Na2BaSrP2 (P-4m2) | r2SCAN+D3(BJ) | m$_{e}$*: 0.25 m_e
BaAgAuTe2 (Cmme) | DFT-r2SCAN | m$_{e}$*: 0.27 m_e
NaAlO2 (P63/mmc) | SCAN | m$_{e}$*: 0.40 m_e
ordered CsSr$_{0.5}$Ca$_{0.5}$IBr$_{2}$ (I4/mmm, No. 139) | TASK | m$_{e}$*: 0.77 m_e
BaCl4 (P-1) | HLE16 (remark: doubtful) | m$_{e}$*: 3.84 m_e
Sr$_{2}$MgSe$_{3}$ (Immm, No. 71) | DFT-r2SCAN (remark: doubtful) | m$_{e}$*: 0.40 m_e
Ba4PBiO (I4mm) | rSCAN | m$_{e}$*: 0.24 m_e
Sr$_{6}$ZrO$_{8}$ (Fm$\bar{3}$m, No. 225) | SCAN+rVV10 | m$_{e}$*: 0.53 m_e
CsNa$_{2}$SbSe$_{3}$S (Cm, No. 8) | SOGGA11 | m$_{e}$*: 1.60 m_e
AgAlCl3Br (P1) | DFT-PBEsol | m$_{e}$*: 0.43 m_e
In3GaS6 (R3) | r2SCAN+D3(BJ)-ATM | m$_{e}$*: 0.10 m_e
PbZn$_{3}$S$_{4}$ (P$\bar{4}$3m, No. 215) | MGGAC | m$_{e}$*: 0.43 m_e